With PET-OMAD-S (machine-learned potential), we obtain for NaAuI₆ [P-1] a formation energy of -0.52 eV per atom. Calculations on OsF₂I₂ [Cmmm] with PBE0 (remark: doubtful: the result may have an error that comes from the set-up or the analysis) yield a largest atomic spin magnetic moment of 1.155 μ_B.